Computed values

crystal & symmetry & system & method & remark & result \\
\hline
Cu6InGa & P-6m2 & - & PBEsol+SOC & - & N(E) within ~0.2 eV of E$_{F}$ 0.311 states/eV per atom \\
YScInN3 & Imm2 & -0.5% biaxial strain in the (001) plane & PBEsol & - & cell volume per atom 12.6 A^3/atom \\
Ti4TaCu3 & P4/mmm & - & MACE-MPA-0 (machine-learned potential) & - & cell volume per atom 15.3 A^3/atom \\
2H-CuO$_{2}$Y & - & +0.8% isotropic strain within the (10-10) plane & PET-OMat-S (machine-learned potential) & - & cell volume per atom 15.7 A^3/atom \\
GeHfNZr & P-6m2 & cell parameters taken from HfZrSnN & PBEsol & - & calculated bandgap 0.00 eV \\
F$_{6}$FeTi & P-1 & - & PBEsol & not the ground state & density 3.099 g/cm3; ⟨d$_{NN}$⟩ 1.899 Å; cell parameter a 5.476 Å; b lattice parameter 5.481 Å; length of lattice vector c 5.481 Å; mean distance d$_{avg}$ of the 6 nearest atoms from the Fe site 2.002 Å \\
AuBa$_{4}$C$_{2}$LiO$_{10}$ & I-42m & - & HSE06 & without LO-TO splitting & ω$_{max}$(Γ) 1476 cm⁻¹ \\
F$_{2}$La$_{2}$SSe & Imm2 & - & r2SCAN+D3(BJ) & doubtful: it includes the strain energy of another functional's geometry & LaSF–LaSeF mixing energy (P-6m2 endmembers as reference) 6.644 meV per atom \\